Within RPBE-D3//r2SCAN+rVV10, SiH3(NMe2) adsorbed on bare 4H-SiC(11-20) (coverage 0.93 per nm², intact) (remark: the same calculation in r2SCAN+rVV10 missed its lab check; at best metastable, as a reacted form is lower in r2SCAN+rVV10) is found to have an adsorption energy (negative if bound) of -1.51 eV. Within LAK ΔSCF on r2SCAN geometries, an O atom (neighbours Ga at 1.93 Å (which has 4 O), Ga at 1.95 Å (5 O), Ga at 1.95 Å (3 O), Zn at 2.37 Å (6 O); 2.67 Å from the defect) at an O vacancy (charge 0; the missing O was bonded to 3 Ga; nearest metals Ga at 1.5 Å, Ga at 1.6 Å, Ga at 2.8 Å, Ga at 3.1 Å and Ga at 3.7 Å) in amorphous gallium zinc oxide with an atomic Ga:Zn ratio of 5:1 (remark: not checked against measurements; a learned potential made the glass) is found to have an O 1s core-level binding energy shift relative to the O average in the defect-free film of 0.18 eV. Within RPBE on r2SCAN geometries, a recoiling F atom in AlF$_3$ (176-atom α-AlF$_3$ supercell at 0 K, 2-fold Al-coordinated recoil atom, direction ≈ [10$\bar{1}$0] + 3°, 49° to the nearest bond, b = 0.3 Å for the F atom 5.0 Å ahead, one trajectory, T$_{recoil}$ = 29.7 eV) (remark: not checked against measurements) is found to have a stored energy E$_{stored}$ of the displacement damage after structural relaxation of 5.51 eV. A C atom (bonded to 3 H and N; one of 4 alike) of intact adsorbed Mo(NtBu)2(NMe2)2 on amorphous Al$_2$O$_3$ with 7.2 OH groups/nm² (θ = 0.45 nm⁻²) was studied in r2SCAN+rVV10 (remark: one small patch, and a learned potential made the glass; the surface is metastable, as it has a lower form; at best metastable, as a reacted form is lower; a bond of the surface opens), where its shortest C-H bond distance equals 1.09 angstrom, its maximum bond distance r$_{max}$(C–H) equals 1.10 angstrom, its carbon–nitrogen bond length equals 1.49 angstrom and its z − z(top heavy atom of the adsorbate-free surface) equals 1.1 angstrom. Within r²SCAN, a Zn atom (neighbours O at 1.97, 2.00 and 2.00 Å; H at 1.57 Å; nearest metal Ga at 2.70 Å; 1.57 Å from the defect) at an O vacancy holding one H (charge -1; as H on metal; the missing O was bonded to 1 Ga and 3 Zn; nearest metals Zn at 1.7 Å, Ga at 1.7 Å, Zn at 1.8 Å, Zn at 2.1 Å and Zn at 3.7 Å) in amorphous gallium zinc oxide with an atomic Ga:Zn ratio of 1:1 (remark: such values missed their lab check; a learned potential made the glass; it may ionize in a larger cell; metals trap two of the electrons) is found to have a ⁶⁷Zn quadrupolar coupling constant C_Q of 30.7 MHz and an electric field gradient asymmetry parameter of 0.70. Within r²SCAN, a Ga dangling bond (backed by three As) near the interface of HfO2 on GaAs(110) (1.0 Å into the GaAs from interface 2, the lower (110) face of GaAs against HfO2, total charge 0, reaction: Ga• + NH3 → Ga-NH2 + H) (remark: one path at one site in one model; the released atom ends up bonded, not free; not checked against measurements) is found to have a saddle-point energy relative to the neutral dangling bond and NH$_3$ at infinite separation of 0.97 eV and a formation energy of the final state from the neutral dangling bond and gas-phase NH$_3$ of 0.03 eV. Be on Al's site next to Zr on Al's site in wurtzite AlN (P63mc) (charge +1, spin 1/2, about C1 symmetry, nucleus: Al with 4 N at 1.87 to 1.90 Å, 1.89 Å from the atom with the most spin, the higher in isotropic coupling's size of 2 such) was studied in HSE, where its aluminum-27 nuclear quadrupole coupling eQV_zz/h equals 4.83 MHz, its asymmetry parameter η equals 0.33, its atomic spin population (Voronoi partitioning) equals -0.002 electrons, its site-projected net spin of s character (PAW sphere) equals -0.003 electrons, its atomic p spin population ρ$_p$ (PAW sphere) equals -0.005 electrons and its d-projected spin magnetization within the atom's PAW sphere equals 0.004 electrons. Within r²SCAN, a single Si vacancy in the near-interface region of HfO$_2$ on (001)-oriented Si (3.0 Å into the Si from interface 2, the lower (001) face of Si against HfO2, at a site bonded to 4 Si, Fermi level at the VBM of Si, against Si) (remark: one site in one model; not checked against measurements) is found to have a defect formation energy E$_f$ for q = -1 of 4.14 eV and a defect formation energy E$_f$ for q = -2 of 5.17 eV. Interstitial Fe in trigonal Te (P3121) was studied in r2SCAN+rVV10, where its minimum Fe–Te interatomic distance in charge state +2 equals 2.59 angstrom, its minimum Fe–Te interatomic distance in charge state +1 equals 2.53 angstrom and its minimum Fe–Te interatomic distance in charge state 0 equals 2.42 angstrom. Within r2SCAN+rVV10 with HSE06 band edges, Sn on Sb's site in BiSbTe3 (P2/m) (an ordered alloy, with the pure elements as reservoirs) (remark: an unsure finite-size correction; not checked against measurements) is found to have a ΔH$_f$ (E$_F$ = E$_{VBM}$ + E$_g$/2) of -0.33 eV and a stable charge state q at midgap E$_F$ of -1 e. gaseous Ti(OH)4 (name: tetrahydroxotitanium) was studied in binary-encounter-Bethe (BEB) theory on G0W0 levels//ωB97X-D3(BJ) (remark: not checked against measurements), where its Maxwellian-averaged ionization rate coefficient at an electron temperature of 2 eV equals 1.6e-16 m³/s, its Maxwellian-averaged ionization rate coefficient at an electron temperature of 3 eV equals 1.6e-15 m³/s, its Maxwellian-averaged ionization rate coefficient at an electron temperature of 5 eV equals 1.2e-14 m³/s and its Maxwellian-averaged ionization rate coefficient at an electron temperature of 10 eV equals 7.1e-14 m³/s. Within rev-vdW-DF2, CH2CH2I adsorbed on Mo(110) precovered with 1.1 PhMe per nm² (in-plane cell area 1.75 nm²) (remark: an adsorbed state may be short-lived) is found to have a net Bader charge of the adsorbate of -0.66 e, a ΔΦ$_{ads}$ of 0.08 eV and a maximum harmonic vibrational wavenumber of the adsorbate of 3035 cm⁻¹. Within RPBE, an ordered alloy with Te on 1 of 8 P sites in InP (F$\bar{4}$3m) (F$\bar{4}$3m In$_8$P$_7$Te cell, zero net charge, [111] tensile loading, transverse and shear stresses relaxed) (remark: not checked against measurements; earlier instabilities weren't tested) is found to have an ideal tensile strength (ITS, first local maximum in true stress) of 7.19 GPa, an ε$_{eng}$ at peak tensile stress of 15 % and an ideal tensile strength change (σ$_{alloy}$ − σ$_{host}$)/σ$_{host}$ of -22.6 %. the reaction NiCp(NO)* → Ni(Cp)* + NO* on Ni-terminated δ-Ni2Si(100) (axes b < a < c) precovered with 3.8 Cl per nm² (in-plane cell area 1.05 nm²) was studied in RPBE//rev-vdW-DF2 (remark: the layer rearranges into a higher form than its reference, and a lower one may exist; an adsorbate's ring lies on the surface, and has nearly left its metal), where its energy barrier for the surface reaction from the adsorbed initial state equals 0.44 eV. the reaction SiH2I2* → SiH2I* + I* on Si-terminated CoSi2(111) precovered with 5.4 Co per nm² (1.12 nm² cell) was studied in rev-vdW-DF2 (remark: not checked against measurements; an adsorbed state may be short-lived; it may split as it lands), where its surface reaction energy ΔE, each adsorbate in its own cell equals -1.40 eV. The reaction GaCl(g) → GaCl* (adsorption of a growth species) on clean InAs(111)B-2×2 (1.92 nm² cell) was studied in rev-vdW-DF2//r2SCAN+rVV10 (remark: not checked against measurements; a bond of the slab itself opens), where its adsorbate binding energy E$_b$ (negative if bound) equals -0.61 eV. Within HSE, a sodium atom occupying a zinc lattice site adjacent to a sodium atom occupying a zinc lattice site in ZnO (charge -1, spin 1/2, about Cs symmetry, nucleus: Na with 4 O at 2.15 to 2.25 Å, part of the defect, 2.25 Å from the atom with the most spin) is found to have a ²³Na quadrupolar coupling constant C$_Q$ of 4.34 MHz, an asymmetry parameter η of 0.57, an atomic spin population (Voronoi partitioning) of 0.005 electrons, a site-projected net spin of s character (PAW sphere) of -0.001 electrons and an atomic p spin population ρ$_p$ (PAW sphere) of 0.001 electrons. Within r2SCAN+rVV10, an isolated Ta atom on pristine Pnma-NiSi(010) (b < a, c) (remark: this method missed its lab check on metal adatoms; a lower site may have been missed; probably depends on the cell's size; the thin slab distorts; the surface is metastable, as it has a lower form; one such structure, met by chance) is found to have an atomic adsorption energy with respect to the isolated atom, once incorporated into or reconstructing the surface of -7.894 eV. The reaction O-SiF3* + H2O → O-SiF2(OH)* + HF (co-reactant's ligand exchange; following O-H* + SiF4 → O-SiF3* + HF; the grafted Si is bonded to one O of the surface) on (101)-oriented alpha-cristobalite SiO$_2$ with a silanol number of 4.9 OH/nm2 (all single silanols) (in-plane supercell area of 1.63 nm²) was studied in transition-state theory on HSE06-D3(BJ)//r2SCAN+rVV10 (remark: r2SCAN+rVV10 missed its lab check on barriers; a higher saddle may lie on the way), where its decadic logarithm of the rate of passage over the barrier (s⁻¹ per empty site) starting from gas at 1 Torr and 100 °C equals -0.8, its decadic logarithm of the rate of passage over the barrier (s⁻¹ per empty site) starting from gas at 1 Torr and 200 °C equals -0.6, its decadic logarithm of the rate of passage over the barrier (s⁻¹ per empty site) starting from gas at 1 Torr and 300 °C equals -0.4, its decadic logarithm of the rate of passage over the barrier (s⁻¹ per empty site) starting from gas at 1 Torr and 400 °C equals -0.3, its log10(k/s⁻¹) from the adsorbed state at 100 °C equals 1.2 and its log10(k/s⁻¹) from the adsorbed state at 200 °C equals 3.2. a suspended 6-cation-layer-thick TiO$_2$ membrane cut parallel to the (101) plane of anatase (I41/amd) (2×1 cell, bare, 1 Zn on Ti sites and 1 O vacancy per 39 Å² cell, dopants in the outermost cation layer) was studied in r2SCAN on r2SCAN+rVV10 geometries (remark: not checked against measurements), where its solution energy (taking up wurtzite ZnO and giving off rutile TiO2) equals 0.743 eV per Zn and its change in vacuum-level discontinuity on dopant incorporation (surface near the dopants minus remote surface) equals -0.16 eV. Within HSE06-D3(BJ)//r2SCAN+rVV10, the reaction Si3H8(g) → Si2H5* + SiH3* (dissociative adsorption; Si2H5 goes to the Ge rest atom and SiH3 to the Ge adatom) at an adatom and the nearest rest atom (bare Ge and bare Ge) on clean Ge(111)-2×2 adatom surface (A = 1.66 nm² per surface cell) (remark: r2SCAN+rVV10 missed its lab check on barriers) is found to have a ΔE‡ (from the adsorbed state) of 0.73 eV, an E$_{TS}$ − E(separated reactants) of 0.03 eV, a backward reaction barrier of 1.77 eV and an energetic span δE, max(E$_j$ − E$_i$) with state j after state i of 0.73 eV. A Ga atom (bonded to 4 O at 1.80 to 1.92 Å; 4.8 Å from the defect's centre; 3.7 Å into the amorphous InGaZnO4 from the interface) at an O vacancy with added N (charge +5; 0.5 Å into the amorphous InGaZnO4 from the interface) in a stack of a-SiO$_2$/a-InGaZnO$_4$ stack was studied in PBEsol ΔSCF on HSE06 geometries (remark: atoms' shifts narrowly missed their lab check; one small model of the interface; includes a wider rearrangement of the stack; an unsure alignment; atoms move off their sites; the passivant doesn't stay bonded at the defect), where its Ga 2p CLS vs. mean BE inside defect-free a-InGaZnO$_4$ equals 0.36 eV, its initial-state part of ΔE$_B$(Ga 2p) w.r.t. the mean E$_B$ of interior sites in amorphous InGaZnO$_4$ with the defect absent equals 0.37 eV and its Ga 2p final-state shift, referenced to the mean peak position in the interior of the pristine amorphous InGaZnO$_4$ equals -0.01 eV. Within HISS, a lanthanum atom occupying a zirconium lattice site in ordered Hf$_{0.5}$Zr$_{0.5}$O$_2$ (Pc) (total magnetic moment 1 μB for q = 0 and 0 μB for q = -1) (remark: the same atoms are lower as another defect; such values missed their lab check) is found to have an emission bandwidth at 0 K for electron capture by a center of charge 0 of 0.69 eV. the reaction SiH3N(CH3)2* → N(CH3)2* + SiH3* on Si-terminated TaSi2(10-12) precovered with 7.9 Cl per nm² (1.53 nm² cell) was studied in r2SCAN+rVV10//rev-vdW-DF2 (remark: the same calculation in rev-vdW-DF2 missed its lab check on clean surfaces' barriers; the layer has a lower arrangement that the search missed; the surface itself rearranges; the layer rearranges into a higher form than its reference, and a lower one may exist; may include a further rebuilding of the surface), where its transition-state energy relative to that on the clean surface, both referenced to the gas phase equals 1.57 eV. A hafnium atom occupying a gallium lattice site adjacent to a magnesium atom occupying a gallium lattice site in β-Ga$_2$O$_3$ (charge +1, spin 1/2, on the Ga site with 6 O at a mean 2.00 Å and the Ga site with 6 O at a mean 2.00 Å, about C1 symmetry, nucleus: Hf with 6 O at 1.97 to 2.18 Å, part of the defect, 4.8 Å from the atom with the most spin) was studied in PBEsol on HSE06 geometries, where its atomic spin population (Voronoi partitioning) equals 0.000 electrons. Within r²SCAN, tantalum diffusion by exchange with a vacancy in NbC (Fm$\bar{3}$m) (substitutional on the Nb site, paired with V_Nb) is found to have a tantalum Bader net charge in the minimum-energy state of 2.06 e, a m_Ta, lowest-energy state of 0 μ_B, a relaxation volume in the lowest-energy state of -3.4 Å³ and a d$_{min}$(Ta-C) in the lowest-energy configuration of 2.18 angstrom. Within LC-ωPBE-D3(BJ)/SMD//B3LYP-D4 with no outer waters and a literature proton hydration energy, the dissociation of [TeO(H$_3$SiO$_4$)(OH)$_4$]⁻ into [TeO$_2$(H$_3$SiO$_4$)(OH)$_3$]²⁻ and H⁺ in water (ligand, in any protonation state: silicate) (remark: the same calculation in ωB97M-V/SMD missed its lab check; the method's mean absolute error on like measurements is 4.1 log units) is found to have a pK_a at 25 °C of 16.5. the reaction Cu(P(CH3)3)(acac)* → Cu(P(CH3)3)* + acac* on Al-terminated θ-CuAl2(001) precovered with 10.9 Al per nm² (1.83 nm² cell, acac: acetylacetonate) was studied in harmonic transition-state theory on r2SCAN+rVV10//rev-vdW-DF2 (remark: the same calculation in rev-vdW-DF2 missed its lab check on clean surfaces' barriers; the surface itself rearranges; the layer rearranges into a higher form than its reference, and a lower one may exist; the saddle has no imaginary mode on a rigid slab; an earlier saddle may be higher), where its log10 of the backward rate constant in site⁻¹ s⁻¹ at 300 °C and unit coverages equals -2.0. a near-interface O interstitial at Al$_2$O$_3$ on GaN(0001) (depth 2.9 Å in a-Al$_2$O$_3$ from interface 2 (N-face GaN (000$\bar{1}$) against Al$_2$O$_3$), coordinated by 2 Al and 1 O at q = 0, by 4 Al at q = -2) was studied in HSE (remark: one site in one model; a metastable level; its depth differs with its charge; this method missed its lab check), where its 0/-1 trap level above the GaN valence band edge equals 1.27 eV, its E$_c$ − E(0/-1), GaN equals 1.94 eV, its 0/-1 CTL referenced to the VBM of amorphous Al$_2$O$_3$ equals 2.41 eV, its trap level (0/-1) below E$_C$ of a-Al$_2$O$_3$ equals 3.03 eV, its -1/-2 trap level above the GaN valence band edge equals 0.76 eV and its E$_c$ − E(-1/-2), GaN equals 2.45 eV. Within PBE0-D3(BJ)//ωB97X-D3(BJ), the product-side complex on the gas-phase pathway from WF$_6$ + Si(OH)(OSiH$_3$)$_3$ to W(OH)F$_5$ + SiF(OSiH$_3$)$_3$ (singlet; second reactant: a molecular model of a lone silanol; surface modeled: silica) (remark: not checked against measurements) is found to have a relative enthalpy ΔH at 298 K (isolated reactants taken as zero) of -69.3 kJ/mol. Interstitial C in Si2N2O (Cmc21) (in the lowest form on its migration path) was studied in GGA-PBEsol (remark: a rival form or path lies close; not checked against measurements), where its Ω$_{rel}$ at q = 0 equals 7.3 Å³. Within RPBE//r2SCAN+rVV10, the etch step (*Si)2SiBr2 + H2O(g) → (*Si)SiBr2(OH) + *SiH (H2O breaking the Si-Si back bond; once the site has reacted with 1 Br2) on Br-terminated Si(100)-(2×1) (one Br per dimer atom) (simulation cell of 1.18 nm²) (remark: not checked against measurements; includes the strain of a crowded layer; one ligand starts as a bridge to another atom; other bonds change too) is found to have an energy of reaction (infinitely separated reactants to product) of -0.69 eV.